Relaxed structures from a DFT study of an extra C atom in amorphous Ru80P20

They can include metastable forms, forms that only their symmetry keeps from distorting, and reference structures, such as a clean host or a free molecule. Many lattices were held, and may come from another functional. Learned potentials proposed many of the starting structures, and made any amorphous part.

A cell of the glass with one added C atom (1 C, 20 P and 80 Ru atoms), relaxed in r2SCAN:
101
Lattice="11.1225 -0.0369 0.0317 -0.0376 11.103 0.1489 0.0328 0.1496 10.9255" pbc="T T T"
P 10.01 -0.002 0.292
Ru 3.53 1.104 0.47
Ru 6.445 6.797 0.468
P 0.808 2.038 0.606
Ru 8.097 4.566 0.563
Ru 3.685 6.111 0.552
P 3.403 9.947 0.641
Ru 1.044 6.185 0.683
Ru 9.214 6.918 0.68
Ru 5.345 4.251 0.859
Ru 2.468 3.663 0.961
Ru 10.584 3.808 1.219
Ru 1.121 10.931 1.215
Ru 6.313 0.564 1.434
Ru 8.835 1.935 1.373
Ru 7.789 9.084 1.439
Ru 11.058 8.459 1.552
P 6.774 2.748 1.732
Ru 5.11 9.042 1.875
Ru 2.611 7.91 2.113
P 7.631 6.9 2.418
P 3.808 4.686 2.613
C 1.318 6.244 2.724
Ru 9.891 10.788 2.74
Ru 4.389 1.952 2.807
Ru 10.379 6.009 2.772
Ru 1.786 1.692 2.871
Ru 5.222 6.615 2.861
Ru 3.112 10.477 2.924
Ru 8.693 3.974 3.026
P 7.607 10.552 3.17
Ru 1.148 4.213 3.288
P 0.888 9.966 3.338
Ru 10.391 2.173 3.432
Ru 6.006 3.939 3.562
Ru 9.315 8.344 3.595
Ru 7.641 1.613 3.809
Ru 0.819 7.804 3.986
Ru 6.715 8.594 4.034
Ru 5.337 10.931 4.002
Ru 2.933 6.26 4.206
Ru 4.188 8.538 4.264
Ru 7.931 6.007 4.481
Ru 3.446 3.651 4.68
Ru 0.219 0.224 4.875
Ru 3.183 0.96 4.961
Ru 10.209 4.445 5.105
P 10.055 6.791 5.122
Ru 5.48 2.044 5.331
Ru 8.73 10.463 5.257
Ru 1.069 2.551 5.46
P 1.561 4.871 5.514
Ru 2.084 9.534 5.512
Ru 7.713 3.606 5.634
P 5.473 4.646 5.701
Ru 5.574 6.897 5.739
Ru 9.542 1.873 5.843
P 7.179 0.666 6.083
Ru 10.708 8.953 6.064
Ru 5.96 9.662 6.254
Ru 1.572 7.061 6.392
Ru 8.076 8.009 6.386
P 3.807 10.594 6.835
Ru 3.554 5.258 6.898
Ru 3.367 2.587 7.072
Ru 1.597 0.55 7.164
Ru 7.523 5.619 7.176
Ru 3.761 8.32 7.233
Ru 10.145 6.273 7.335
Ru 5.753 3.478 7.626
Ru 9.451 3.806 7.624
P 0.069 2.2 7.667
Ru 0.905 4.428 7.663
Ru 5.4 0.846 7.793
Ru 9.931 11.111 7.852
Ru 7.881 1.738 8
P 9.646 8.746 8.017
Ru 1.372 9.036 8.029
Ru 6.23 7.71 8.147
Ru 7.462 10.138 8.275
P 4.561 6.359 8.731
Ru 2.35 6.744 9.032
Ru 3.185 10.598 9.111
Ru 8.483 6.936 9.198
P 4.055 1.914 9.271
Ru 1.776 2.36 9.383
Ru 3.889 4.295 9.515
Ru 6.452 5.139 9.476
Ru 10.98 7.498 9.539
P 8.22 3.532 9.563
Ru 0.579 10.915 9.604
Ru 10.149 2.115 9.841
Ru 10.282 5.051 9.834
P 1.53 4.74 9.918
Ru 6.12 2.428 10.148
Ru 4.371 8.283 10.111
P 6.934 8.903 10.189
Ru 9.381 9.36 10.215
Ru 7.962 0.517 10.263
Ru 5.527 10.692 10.345
Ru 1.811 8.842 10.563

A cell of the glass after its guest was taken out (20 P and 80 Ru atoms), relaxed in r2SCAN:
100
Lattice="11.1225 -0.0369 0.0317 -0.0376 11.103 0.1489 0.0328 0.1496 10.9255" pbc="T T T"
P 10.007 -0.01 0.312
Ru 3.479 1.109 0.447
Ru 6.483 6.816 0.453
P 0.848 1.974 0.57
Ru 8.118 4.567 0.609
Ru 3.531 6.224 0.602
Ru 9.266 6.944 0.618
P 3.411 9.945 0.639
Ru 0.863 6.077 0.79
Ru 2.391 3.719 0.927
Ru 5.282 4.37 0.935
Ru 1.119 10.893 1.242
Ru 10.623 3.747 1.292
Ru 6.325 0.58 1.422
Ru 8.807 1.898 1.395
Ru 7.848 9.102 1.415
Ru 0.008 8.455 1.571
P 6.725 2.786 1.692
Ru 5.143 9.079 1.85
Ru 2.657 7.872 2.215
P 7.667 6.922 2.392
P 3.651 4.856 2.635
Ru 4.369 1.981 2.778
Ru 10.207 5.926 2.772
Ru 9.925 10.737 2.753
Ru 1.752 1.767 2.856
Ru 5.259 6.641 2.85
Ru 3.083 10.478 2.928
Ru 8.655 3.904 3.061
Ru 1.208 4.629 3.128
P 7.633 10.568 3.154
Ru 10.365 2.102 3.418
P 0.887 9.776 3.362
Ru 5.993 3.927 3.567
Ru 9.348 8.317 3.61
Ru 7.629 1.591 3.853
Ru 0.858 7.571 3.994
Ru 6.769 8.625 4.023
Ru 5.346 10.973 3.975
Ru 4.265 8.604 4.242
Ru 3.104 6.359 4.426
Ru 7.911 5.996 4.458
Ru 3.41 3.676 4.638
Ru 0.266 0.208 4.838
Ru 3.142 0.962 4.929
Ru 10.22 4.386 5.078
P 10.041 6.731 5.117
Ru 5.434 2.055 5.322
Ru 8.737 10.434 5.268
P 1.522 4.884 5.413
Ru 1.068 2.54 5.475
Ru 2.101 9.486 5.479
Ru 7.696 3.59 5.662
P 5.446 4.632 5.7
Ru 5.55 6.886 5.726
Ru 9.558 1.858 5.845
Ru 10.747 8.914 6.01
P 7.154 0.659 6.064
Ru 5.974 9.658 6.244
Ru 8.112 8.019 6.396
Ru 1.578 7.026 6.462
P 3.795 10.59 6.808
Ru 3.369 2.565 7.047
Ru 3.564 5.219 6.963
Ru 1.601 0.554 7.154
Ru 7.502 5.621 7.169
Ru 3.772 8.328 7.24
Ru 10.136 6.245 7.321
Ru 5.73 3.478 7.639
Ru 9.444 3.788 7.633
Ru 0.921 4.481 7.615
P 0.076 2.22 7.667
Ru 5.39 0.837 7.783
Ru 9.955 11.102 7.864
Ru 7.876 1.724 7.974
P 9.723 8.747 7.988
Ru 1.371 9.043 8.032
Ru 6.226 7.725 8.107
Ru 7.469 10.126 8.284
P 4.59 6.341 8.754
Ru 2.358 6.73 9.02
Ru 3.191 10.582 9.098
Ru 8.49 6.966 9.152
P 4.058 1.923 9.26
Ru 1.778 2.393 9.356
Ru 6.475 5.138 9.507
Ru 10.998 7.461 9.517
P 8.221 3.506 9.595
Ru 3.909 4.294 9.576
Ru 0.616 10.927 9.626
Ru 10.157 2.093 9.845
P 1.494 4.77 9.898
Ru 10.251 5.025 9.853
Ru 4.399 8.295 10.075
Ru 6.101 2.486 10.193
P 6.923 8.933 10.196
Ru 9.418 9.386 10.176
Ru 7.96 0.514 10.266
Ru 5.513 10.733 10.333
Ru 1.843 8.805 10.583

A cell of the glass with one added C atom (1 C, 20 P and 80 Ru atoms), relaxed in r2SCAN:
101
Lattice="11.1225 -0.0369 0.0317 -0.0376 11.103 0.1489 0.0328 0.1496 10.9255" pbc="T T T"
Ru 3.463 1.083 0.463
Ru 3.534 6.168 0.514
Ru 6.503 6.798 0.506
Ru 9.235 6.833 0.49
P 9.966 11.053 0.468
P 0.806 1.971 0.583
Ru 8.08 4.531 0.577
Ru 0.805 5.968 0.732
P 3.451 9.918 0.66
Ru 2.367 3.68 0.905
Ru 5.281 4.375 0.943
Ru 1.099 10.895 1.238
Ru 10.585 3.727 1.267
Ru 6.329 0.576 1.433
Ru 8.777 1.891 1.404
Ru 10.703 8.569 1.513
Ru 7.901 9.052 1.458
P 6.696 2.779 1.719
C 1.23 7.646 1.657
Ru 5.252 9.121 1.917
Ru 3.076 7.815 2.24
P 7.777 6.884 2.401
P 3.604 4.85 2.611
Ru 4.375 1.979 2.785
Ru 10.185 5.978 2.782
Ru 9.898 10.773 2.79
Ru 1.755 1.749 2.877
Ru 5.35 6.642 2.948
Ru 3.153 10.494 2.911
Ru 8.639 3.925 3.046
Ru 1.176 4.482 3.144
P 7.612 10.573 3.158
Ru 10.366 2.139 3.421
P 0.939 10.002 3.402
Ru 5.99 3.956 3.57
Ru 9.347 8.372 3.718
Ru 0.945 7.759 3.778
Ru 7.64 1.609 3.854
Ru 5.369 10.983 4.019
Ru 6.812 8.637 4.085
Ru 4.317 8.617 4.317
Ru 3.108 6.339 4.393
Ru 7.952 6.008 4.497
Ru 3.406 3.664 4.638
Ru 0.246 0.243 4.903
Ru 3.156 0.969 4.949
P 10.246 6.759 5.05
Ru 10.213 4.417 5.055
Ru 5.437 2.078 5.344
Ru 8.716 10.452 5.31
P 1.527 4.891 5.411
Ru 1.073 2.555 5.478
Ru 2.108 9.517 5.505
Ru 7.694 3.611 5.635
P 5.438 4.62 5.702
Ru 5.536 6.872 5.739
Ru 9.534 1.878 5.837
Ru 10.761 8.947 6.006
P 7.134 0.68 6.075
Ru 5.985 9.668 6.275
Ru 1.53 7.049 6.37
Ru 8.131 8.024 6.439
P 3.796 10.593 6.829
Ru 3.554 5.214 6.951
Ru 3.361 2.567 7.059
Ru 1.602 0.553 7.181
Ru 7.48 5.621 7.157
Ru 3.767 8.313 7.217
Ru 10.115 6.238 7.255
Ru 5.713 3.481 7.647
Ru 9.431 3.79 7.614
Ru 0.905 4.445 7.598
P 0.06 2.211 7.668
Ru 5.378 0.84 7.806
Ru 9.935 11.118 7.845
Ru 7.868 1.716 7.988
P 9.752 8.767 7.978
Ru 1.385 9.015 8.04
Ru 6.212 7.732 8.12
Ru 7.45 10.133 8.306
P 4.575 6.336 8.736
Ru 2.347 6.713 8.998
Ru 8.473 6.958 9.064
Ru 3.184 10.552 9.121
P 4.055 1.902 9.291
Ru 1.771 2.351 9.369
Ru 6.454 5.154 9.505
Ru 10.976 7.458 9.459
P 8.199 3.502 9.557
Ru 3.913 4.261 9.556
Ru 0.586 10.873 9.623
Ru 10.132 2.078 9.833
P 1.513 4.715 9.83
Ru 10.229 5.017 9.819
Ru 4.402 8.286 10.069
Ru 6.115 2.499 10.207
P 6.896 8.915 10.231
Ru 9.351 9.372 10.152
Ru 7.956 0.505 10.283
Ru 5.511 10.734 10.343
Ru 1.833 8.776 10.677

A cell of the glass with one added C atom (1 C, 20 P and 80 Ru atoms), relaxed in r2SCAN:
101
Lattice="10.9664 0.1752 0.0706 0.176 11.0493 0.0151 0.0717 0.0145 11.1992" pbc="T T T"
Ru 2.945 9.822 0.05
Ru 10.574 6.417 0.117
Ru 7.829 5.543 0.192
Ru 5.175 5.837 0.349
Ru 7.983 10.459 0.258
Ru 10.102 0.856 0.716
P 2.288 7.752 0.887
Ru 5.429 10.581 1.067
P 3.239 0.704 1.488
Ru 2.89 3.347 1.474
Ru 6.886 3.354 1.475
Ru 8.7 7.709 1.708
Ru 9.415 4.047 1.84
Ru 4.505 8.297 1.833
P 6.372 6.989 1.933
Ru 0.865 5.014 1.987
Ru 3.192 5.998 2.145
Ru 0.395 7.856 2.123
Ru 0.55 2.278 2.168
Ru 1.204 10.674 2.165
Ru 7.634 0.969 2.385
Ru 9.672 10.048 2.367
Ru 5.098 1.758 2.583
Ru 7.006 9.422 2.667
Ru 5.017 4.389 2.798
P 9.841 6.092 2.942
Ru 7.562 5.526 3.161
P 9.13 2.393 3.362
Ru 2.517 1.358 3.59
Ru 4.591 10.219 3.638
Ru 2.621 8.043 3.722
C 3.981 2.907 3.863
Ru 2.551 4.215 3.988
Ru 4.947 6.779 4.029
P 6.305 0.364 4.189
Ru 6.899 3.019 4.158
Ru 10.824 4.039 4.198
Ru 10.757 1.075 4.338
Ru 0.244 9.299 4.333
Ru 0.538 6.519 4.406
Ru 8.937 7.926 4.435
P 2.365 10.276 4.423
Ru 8.575 10.498 4.621
P 7.026 6.795 5.012
Ru 4.732 1.748 5.282
Ru 6.315 8.99 5.331
Ru 4.969 4.424 5.391
Ru 3.008 6.344 5.621
Ru 9.065 2.767 5.682
P 1.315 4.73 5.861
Ru 3.671 8.987 5.961
Ru 7.626 4.845 6.072
Ru 0.665 2.314 6.234
P 10.127 7.033 6.278
Ru 1.332 10.617 6.437
Ru 7.038 1.072 6.451
Ru 9.743 9.333 6.63
Ru 5.393 6.642 6.747
Ru 1.234 8.043 6.664
Ru 3.05 3.502 6.761
Ru 10.217 4.763 6.801
Ru 9.732 0.871 7.039
P 2.789 1.244 6.986
P 7.563 9.967 7.019
Ru 7.916 7.378 7.128
Ru 4.882 11.007 7.132
P 6.205 4.549 7.719
Ru 5.285 2.441 7.833
P 3.352 7.286 7.891
Ru 1.693 5.629 8.048
Ru 5.811 8.845 8.125
Ru 7.994 2.558 8.155
Ru 2.819 9.512 8.421
Ru 1.114 0.936 8.624
Ru 10.256 7.23 8.613
Ru 10.498 2.986 8.696
Ru 4.171 5.148 8.69
Ru 11.092 9.829 8.682
Ru 8.487 5.032 8.795
Ru 6.525 0.409 9.117
Ru 8.432 9.333 9.095
Ru 3.682 0.867 9.248
Ru 6.41 6.5 9.202
Ru 2.345 3.242 9.288
P 10.899 5.121 9.368
Ru 9.179 0.712 9.528
Ru 1.508 7.806 9.948
Ru 6.356 3.985 10.053
Ru 4.14 7.665 10.061
P 5.037 9.901 10.051
P 8.704 7.456 10.383
P 0.916 10.521 10.586
Ru 8.842 3.194 10.676
P 4.067 3.946 10.714
Ru 2.254 5.443 10.85
Ru 1.788 1.404 11.149
P 7.291 1.585 11.124
Ru 5.036 1.937 11.088
Ru 0.361 3.526 11.133
Ru 6.606 8.32 11.094
Ru 10.286 9.086 11.178

A cell of the glass after its guest was taken out (20 P and 80 Ru atoms), relaxed in r2SCAN:
100
Lattice="10.9664 0.1752 0.0706 0.176 11.0493 0.0151 0.0717 0.0145 11.1992" pbc="T T T"
Ru 2.953 9.821 0.048
Ru 10.588 6.396 0.134
Ru 7.837 5.54 0.21
Ru 7.958 10.502 0.217
Ru 5.175 5.866 0.407
Ru 10.09 0.841 0.658
P 2.321 7.717 0.927
Ru 5.421 10.615 1.127
P 3.235 0.703 1.51
Ru 2.908 3.301 1.547
Ru 6.875 3.359 1.482
Ru 8.705 7.714 1.711
Ru 9.426 4.023 1.847
Ru 4.458 8.3 1.853
Ru 0.877 5.006 2.008
P 6.366 7.036 1.982
Ru 0.562 2.227 2.127
Ru 0.39 7.824 2.122
Ru 1.156 10.637 2.121
Ru 3.191 5.918 2.28
Ru 7.582 0.976 2.366
Ru 9.627 10.063 2.35
Ru 5.049 1.808 2.618
Ru 7 9.411 2.693
Ru 5.028 4.381 2.808
P 9.825 6.081 2.919
Ru 7.556 5.528 3.156
P 9.111 2.368 3.34
Ru 2.494 1.247 3.586
Ru 4.639 10.317 3.735
Ru 2.541 7.99 3.765
Ru 2.83 3.803 4.127
Ru 4.95 6.847 4.064
P 6.311 0.484 4.215
Ru 6.877 3.007 4.16
Ru 10.945 3.931 4.168
Ru 10.743 1.069 4.31
Ru 0.188 9.29 4.312
Ru 0.478 6.469 4.419
Ru 8.905 7.934 4.45
P 2.355 10.196 4.42
Ru 8.571 10.502 4.599
P 7.015 6.772 5.041
Ru 4.53 1.938 5.176
Ru 6.366 9.004 5.343
Ru 4.997 4.449 5.418
Ru 9.092 2.804 5.641
Ru 3.01 6.247 5.589
P 1.365 4.671 5.758
Ru 3.717 8.933 5.946
Ru 7.644 4.835 6.087
Ru 0.709 2.302 6.198
P 10.109 7.051 6.296
Ru 7.017 1.129 6.368
Ru 1.286 10.593 6.413
Ru 1.239 8.015 6.625
Ru 9.712 9.351 6.634
Ru 3.069 3.519 6.833
Ru 10.274 4.777 6.779
Ru 5.366 6.67 6.786
P 2.767 1.234 6.922
Ru 9.718 0.894 6.997
Ru 4.876 11.068 6.963
Ru 7.915 7.374 7.147
P 7.547 10.029 7.056
Ru 5.293 2.503 7.798
P 6.228 4.604 7.756
P 3.334 7.278 7.897
Ru 1.707 5.609 8.045
Ru 7.988 2.602 8.122
Ru 5.773 8.885 8.126
Ru 2.835 9.504 8.393
Ru 1.128 0.928 8.605
Ru 10.272 7.235 8.629
Ru 10.521 2.987 8.677
Ru 4.177 5.152 8.733
Ru 11.084 9.836 8.674
Ru 8.502 5.053 8.788
Ru 6.51 0.422 9.004
Ru 8.434 9.314 9.102
Ru 3.699 0.86 9.165
Ru 6.423 6.535 9.243
Ru 2.373 3.248 9.34
P 10.913 5.122 9.365
Ru 9.15 0.733 9.475
Ru 1.516 7.827 9.968
Ru 6.356 3.997 10.072
Ru 4.141 7.678 10.077
P 5.065 9.944 10.082
P 8.705 7.456 10.411
Ru 8.848 3.193 10.649
P 0.935 10.516 10.57
P 4.088 3.99 10.795
Ru 2.3 5.489 10.904
Ru 4.976 1.924 11.009
Ru 1.827 1.398 11.128
P 7.241 1.616 11.081
Ru 0.357 3.521 11.126
Ru 6.593 8.35 11.142
Ru 10.288 9.102 11.187

A cell of the glass with one added C atom (1 C, 20 P and 80 Ru atoms), relaxed in r2SCAN:
101
Lattice="10.9664 0.1752 0.0706 0.176 11.0493 0.0151 0.0717 0.0145 11.1992" pbc="T T T"
Ru 2.943 9.835 0.032
Ru 10.611 6.406 0.143
Ru 7.819 5.577 0.226
Ru 7.966 10.449 0.24
Ru 5.147 5.87 0.393
Ru 10.029 0.821 0.685
P 2.321 7.683 0.839
Ru 5.41 10.599 1.125
P 3.237 0.801 1.282
Ru 2.876 3.235 1.474
Ru 6.916 3.327 1.462
Ru 8.732 7.709 1.747
Ru 9.438 4.055 1.817
Ru 4.422 8.311 1.82
Ru 0.905 4.995 1.994
P 6.353 7.005 1.988
Ru 0.545 2.223 2.116
Ru 0.449 7.813 2.129
Ru 1.137 10.625 2.087
Ru 7.585 0.938 2.344
Ru 3.153 5.985 2.322
Ru 9.669 10.047 2.457
Ru 5.054 1.79 2.577
Ru 4.993 4.37 2.704
Ru 6.943 9.377 2.734
P 9.85 6.08 2.966
Ru 7.562 5.495 3.156
P 9.169 2.313 3.257
Ru 2.536 1.245 3.437
Ru 4.519 10.202 3.737
Ru 2.685 8.129 3.761
C 2.36 10.194 3.756
Ru 5.021 6.877 4.036
Ru 6.843 2.978 4.144
Ru 2.791 3.794 4.05
P 6.204 0.446 4.189
Ru 10.907 4.024 4.155
Ru 0.485 9.401 4.319
Ru 10.824 1.104 4.357
Ru 0.54 6.58 4.413
Ru 8.932 8.004 4.411
Ru 8.472 10.609 4.589
P 7.101 6.772 5.032
Ru 4.533 1.972 5.137
Ru 5.031 4.496 5.237
Ru 6.439 8.981 5.344
Ru 3.015 6.241 5.538
Ru 9.086 2.827 5.552
P 1.325 4.702 5.704
Ru 2.514 10.902 5.693
Ru 3.946 8.702 5.972
Ru 7.613 4.782 6.078
Ru 0.775 2.396 6.211
Ru 6.932 1.241 6.35
P 10.117 7.078 6.269
Ru 9.486 9.368 6.615
P 0.583 10.261 6.568
Ru 1.19 8.018 6.682
Ru 3.166 3.774 6.756
Ru 10.255 4.768 6.8
Ru 5.409 6.561 6.763
Ru 9.693 0.959 6.949
Ru 4.838 11.056 6.962
P 7.411 10.163 7.09
P 3.022 1.589 7.165
Ru 7.912 7.268 7.158
P 6.186 4.509 7.735
P 3.31 7.236 7.841
Ru 5.216 2.474 8.016
Ru 7.975 2.609 8.13
Ru 1.687 5.568 8.071
Ru 5.742 8.839 8.077
Ru 1.221 0.79 8.299
Ru 2.942 9.482 8.29
Ru 10.266 7.158 8.619
Ru 10.541 2.876 8.666
Ru 8.482 5.044 8.785
Ru 4.186 5.181 8.769
Ru 10.952 9.73 8.759
Ru 6.519 0.353 9.041
Ru 8.413 9.248 9.069
Ru 2.42 3.192 9.241
Ru 6.457 6.549 9.24
Ru 3.678 0.704 9.297
P 10.863 5.042 9.353
Ru 9.105 0.719 9.488
Ru 1.501 7.814 9.908
Ru 4.116 7.686 10.037
Ru 6.386 4.031 10.073
P 5.116 9.859 10.107
P 8.76 7.472 10.442
P 0.905 10.493 10.494
Ru 8.871 3.218 10.641
P 4.095 3.962 10.778
Ru 2.311 5.461 10.861
Ru 1.691 1.377 10.975
Ru 5.064 1.926 10.964
P 7.325 1.592 11.074
Ru 0.413 3.54 11.124
Ru 6.617 8.282 11.173
Ru 10.305 9.094 11.274

A cell of the glass with one added C atom (1 C, 20 P and 80 Ru atoms), relaxed in r2SCAN:
101
Lattice="11.131 -0.2827 -0.0739 -0.2838 11.0892 -0.14 -0.073 -0.1386 11.0361" pbc="T T T"
Ru 1.693 0.172 0.045
Ru 10.285 0.58 0.198
Ru 2.255 4.887 0.225
Ru 10.809 5.72 0.169
Ru 2.199 7.765 0.242
Ru 10.828 8.719 0.332
Ru 6.929 6.596 0.448
P 3.229 9.874 0.44
Ru 4.862 8.092 0.953
Ru 7.712 0.713 1.129
Ru 5.199 4.79 1.128
Ru 9.359 2.803 1.156
Ru 7.266 9.114 1.204
C 5.645 0.798 1.517
Ru 0.869 2.855 1.623
Ru 3.643 0.955 1.685
P 3.501 6.373 1.652
Ru 9.024 6.924 1.841
Ru 7.701 4.649 1.85
P 0.733 0.473 2.173
P 1.08 5.14 2.163
Ru 1.801 9.645 2.193
Ru 6.026 2.627 2.291
Ru 9.419 10.537 2.318
Ru 0.507 7.442 2.408
Ru 3.477 3.621 2.696
Ru 10.142 4.488 2.936
Ru 6.422 7.23 2.872
Ru 5.335 10.559 2.873
P 9.99 8.497 3.209
P 8.253 1.038 3.305
Ru 3.933 8.449 3.365
Ru 10.435 1.874 3.602
Ru 2.069 1.569 3.704
Ru 5.957 4.782 3.728
Ru 2.454 6.125 3.727
Ru 7.497 9.462 3.753
Ru 7.982 3.171 4.04
Ru 4.546 1.707 4.131
Ru 1.22 3.816 4.263
Ru 8.448 5.858 4.255
Ru 0.29 10.528 4.26
Ru 3.147 10.561 4.447
Ru 1.616 8.436 4.62
P 3.834 4.464 4.769
Ru -0.099 6.492 4.808
Ru 6.896 0.556 5.045
Ru 4.747 6.697 4.953
P 7.213 7.694 5.122
Ru 9.513 -0.082 5.33
Ru 9.64 8.388 5.424
Ru 5.343 9.377 5.457
Ru 10.193 3.933 5.607
Ru 0.47 1.786 5.942
Ru 5.695 3.148 5.895
Ru 3.023 2.907 6.175
P 7.885 3.844 6.245
P 2.836 7.283 6.208
Ru 1.671 5.311 6.375
Ru 6.679 5.793 6.357
P 2.332 0.592 6.642
Ru 4.67 0.746 6.579
Ru 9.343 6.23 6.775
P 7.634 10.582 6.779
Ru 0.114 10.332 6.854
Ru 0.551 7.722 6.995
Ru 2.815 9.555 6.979
Ru 4.189 5.071 7.276
Ru 7.555 8.345 7.316
Ru 7.12 1.694 7.45
Ru 4.882 7.625 7.387
Ru 9.683 0.95 7.714
P 0.076 3.228 7.706
Ru 5.638 10.22 8.091
Ru 9.049 3.549 8.157
Ru 4.768 2.722 8.296
Ru -0.05 5.574 8.488
Ru 2.124 3.93 8.56
P 6.435 5.952 8.598
Ru 2.426 6.638 8.561
Ru 9.953 8.428 8.602
Ru 1.229 1.291 8.667
Ru 3.66 0.315 9.141
Ru 1.353 9.421 9.078
P 10.408 10.623 9.073
P 6.24 1.066 9.434
Ru 8.581 6.26 9.41
Ru 3.821 8.817 9.364
Ru 8.01 10.266 9.391
Ru 6.39 8.127 9.61
P 0.418 7.378 9.74
Ru 8.343 1.798 9.921
Ru 4.552 6.198 9.937
P 4.064 4 10.025
Ru 6.728 4.18 10.041
Ru -0.048 3.277 10.234
P 8.999 4.197 10.484
P 8.602 8.282 10.595
Ru 2.483 2.267 10.661
Ru 5.286 10.422 10.814
Ru 5.057 2.152 10.966

A cell of the glass after its guest was taken out (20 P and 80 Ru atoms), relaxed in r2SCAN:
100
Lattice="11.131 -0.2827 -0.0739 -0.2838 11.0892 -0.14 -0.073 -0.1386 11.0361" pbc="T T T"
Ru 5.188 2.232 -0.007
Ru 5.31 10.554 -0.026
Ru 1.688 0.262 0.093
Ru 10.223 0.585 0.21
Ru 2.293 4.889 0.222
Ru 10.844 5.718 0.159
Ru 2.228 7.782 0.227
Ru 10.842 8.716 0.335
Ru 6.953 6.582 0.446
P 3.175 9.953 0.429
Ru 4.902 8.052 0.894
Ru 7.65 0.746 1.05
Ru 9.369 2.831 1.138
Ru 5.209 4.767 1.123
Ru 7.22 9.154 1.183
Ru 0.91 2.821 1.582
P 3.503 6.37 1.646
Ru 3.786 0.981 1.771
Ru 9.04 6.88 1.839
Ru 7.683 4.633 1.851
P 1.067 5.117 2.141
P 0.686 0.474 2.195
Ru 1.788 9.653 2.192
Ru 9.363 10.551 2.324
Ru 6 2.503 2.354
Ru 0.522 7.444 2.401
Ru 3.51 3.592 2.691
Ru 10.127 4.476 2.949
Ru 6.413 7.214 2.871
Ru 5.289 10.68 2.875
P 8.136 1.039 3.232
P 9.991 8.496 3.18
Ru 3.947 8.45 3.307
Ru 10.394 1.869 3.584
Ru 2.04 1.56 3.709
Ru 5.946 4.721 3.717
Ru 2.452 6.108 3.707
Ru 7.46 9.464 3.735
Ru 7.99 3.154 4.056
Ru 4.512 1.71 4.168
Ru 1.197 3.818 4.241
Ru 8.442 5.849 4.255
Ru 0.265 10.504 4.254
Ru 3.134 10.542 4.442
Ru 1.619 8.418 4.605
P 3.809 4.449 4.79
Ru -0.103 6.5 4.798
Ru 4.747 6.685 4.934
Ru 6.904 0.575 5.075
P 7.219 7.704 5.126
Ru 9.502 -0.074 5.331
Ru 9.626 8.388 5.401
Ru 5.295 9.452 5.373
Ru 10.184 3.944 5.594
Ru 0.425 1.797 5.927
Ru 5.679 3.137 5.942
Ru 2.997 2.894 6.204
P 2.842 7.306 6.194
P 7.866 3.824 6.253
Ru 6.677 5.792 6.346
Ru 1.683 5.324 6.36
P 2.296 0.56 6.487
Ru 4.654 0.714 6.597
Ru 9.353 6.22 6.764
Ru 0.099 10.333 6.839
P 7.658 10.583 6.814
Ru 0.522 7.73 6.986
Ru 2.834 9.568 7.005
Ru 4.198 5.049 7.277
Ru 7.584 8.333 7.323
Ru 4.881 7.631 7.38
Ru 7.087 1.678 7.497
Ru 9.696 0.945 7.738
P 0.095 3.236 7.694
Ru 9.059 3.559 8.14
Ru 5.642 10.191 8.068
Ru 4.745 2.682 8.335
Ru -0.039 5.597 8.481
Ru 2.443 6.691 8.532
Ru 1.298 1.296 8.619
Ru 2.094 3.975 8.574
P 6.449 5.96 8.591
Ru 9.961 8.46 8.621
Ru 1.359 9.469 9.092
P 10.481 10.654 9.107
Ru 3.709 0.292 9.211
Ru 8.591 6.282 9.41
Ru 3.847 8.802 9.403
Ru 8.022 10.271 9.396
P 6.266 0.968 9.515
Ru 6.384 8.122 9.62
P 0.434 7.404 9.73
Ru 8.351 1.818 9.912
Ru 4.554 6.187 9.919
Ru 6.752 4.181 10.045
P 4.144 3.976 10.062
Ru -0.044 3.249 10.218
P 9.033 4.212 10.459
Ru 2.551 2.304 10.599
P 8.604 8.307 10.615
